{"compound": "rhenium molybdenum phosphide ReMoP2", "space_group": "P63/mmc", "method": "HSE06", "remark": "without LO-TO splitting", "top optical phonon [cm⁻¹]": 453}